{"compound": "ordered Na0.75Li0.25AlC", "space_group": "P-6m2", "method": "PET-OMAD-S (machine-learned potential)", "mean atomic volume [Å^3/atom]": 15}
{"compound": "In4NAs2Sb", "space_group": "P-4m2", "method": "WC", "remark": "doubtful: it includes the strain energy of another functional's geometry", "ΔEf [eV atom⁻¹]": 0.0}
{"compound": "SnBa3S4", "space_group": "P4/mmm", "method": "LDA", "electron effective mass [m_0]": 0.22}
{"compound": "HgRb2F6", "space_group": "Fm-3m", "system": "-1.6% [001] uniaxial strain", "method": "GGA-PBEsol", "mean atomic volume [Å^3/atom]": 18}